Simulation summary

DFT (PBE) gives a neutral Te vacancy in a sheet of Pt2Se3Te (24-atom cell, from the pure elements) a defect formation enthalpy ΔHf of 1.66 eV. PET-OMat-S (machine-learned potential) predicts that a neutral vacancy on the carbon sublattice (V_C) (next to 3 Hf and 1 Si) in C2HfSi in R3m (28-atom cell, from the pure elements) has a defect formation enthalpy ΔHf of 0.80 eV. DFT (r2SCAN) gives a neutral vacancy on the boron sublattice (V_B) in AsB2P in P-4m2 (32-atom cell, from the pure elements) a defect formation enthalpy ΔHf of 3.40 eV. optB88-vdW gives neutral hydrogen at an interstitial site (H_i) in B4 magnesium oxide (48-atom cell, O-rich) (remark: doubtful: it includes the strain energy of another functional's geometry) a defect formation enthalpy ΔHf of 3.01 eV. revPBE predicts that a neutral vacancy on the zirconium sublattice (V_Zr) (site 1 of 2) in ordered Hf0.25Zr0.75O2 in P-4m2 (48-atom cell, from the pure elements) (remark: doubtful: it includes the strain energy of another functional's geometry) has a defect formation enthalpy ΔHf of 15.47 eV. PBE+D3(BJ) predicts that neutral antisite carbon on the silicon sublattice (C_Si) (site 1 of 2) in 4H-silicon carbide (32-atom cell, C-rich) has a defect formation enthalpy ΔHf of 3.27 eV. PET-OMat-S (machine-learned potential) gives a neutral vacancy on the molybdenum sublattice (V_Mo) in WC-type molybdenum monocarbide (36-atom cell, C-rich) a defect formation enthalpy ΔHf of 5.09 eV. r2SCAN+rVV10 gives a neutral vacancy on the titanium sublattice (V_Ti) (3-fold site) in OSSeTi2 in P-6m2 (30-atom cell, from the pure elements) (remark: doubtful: it includes the strain energy of another functional's geometry) a defect formation enthalpy ΔHf of 2.56 eV. DFT-LDA gives a neutral vacancy on the zinc sublattice (V_Zn) (site 2 of 3) in ordered Mg0.5Zn0.5O in P3m1 (36-atom cell, from the pure elements) (remark: doubtful: it includes the strain energy of another functional's geometry) a defect formation enthalpy ΔHf of 6.40 eV. DFT (PBEsol) predicts that a neutral vacancy on the tantalum sublattice (V_Ta) in C3Hf2Ta in I4/mmm (30-atom cell, from the pure elements) (remark: doubtful: it includes the strain energy of another functional's geometry) has a defect formation enthalpy ΔHf of 7.21 eV. MACE-MPA-0 (machine-learned potential) gives neutral antisite tantalum on the aluminum sublattice (Ta_Al) (site 2 of 5) in Al10TaW in P312 (36-atom cell, from the pure elements) a defect formation enthalpy ΔHf of -0.48 eV. SevenNet-0 (machine-learned potential) predicts that neutral antisite rhodium on the zinc sublattice (Rh_Zn) in RhY2Zn in P4/mmm (32-atom cell, from the pure elements) has a defect formation enthalpy ΔHf of -0.84 eV. PET-MAD-S 1.6+D3(BJ) (machine-learned potential) gives neutral antisite phosphorus on the gallium sublattice (P_Ga) in GaP (gallium phosphide) in R-3m (28-atom cell, Ga-rich) a defect formation enthalpy ΔHf of 3.12 eV. PW91 predicts that a neutral H interstitial in Al3BN4 in P-42m (under +2.4% of biaxial strain in the (001) plane, 32-atom cell, from the pure elements) (remark: doubtful: it includes the strain energy of another functional's geometry) has a defect formation enthalpy ΔHf of 1.43 eV. vdW-DF-C09 gives a neutral Ga vacancy in MgZnGa4O8 in F-43m (28-atom cell, from the pure elements) (remark: doubtful: it includes the strain energy of another functional's geometry) a defect formation enthalpy ΔHf of 9.46 eV. DFT (r2SCAN) predicts that neutral antisite germanium on the rhodium sublattice (Ge_Rh) in B20 rhodium germanide (32-atom cell, Rh-rich) has a defect formation enthalpy ΔHf of 4.66 eV.